Computed values

[SCAN] ZrWO4 (space group P21/c): density = 8.05 g/cm³, states at Fermi level = 0.10 per eV per atom